DFT results

PBEsol+SOC predicts that RbY2InS4 (P-6m2) has a hole effective mass (harmonic mean over directions) of 0.834 mₑ, an arithmetic mean of the Voigt and Reuss shear moduli of 26.92 GPa, an aggregate Young's modulus Y (VRH) of 67.88 GPa, an elastic stiffness coefficient c11 of 83.23 GPa and an elastic stiffness coefficient c12 of 28.87 GPa.

PBE0-1/3 gives ordered InSi0.5Ge0.5O3 (P31m) a calculated band gap of 4.68 eV.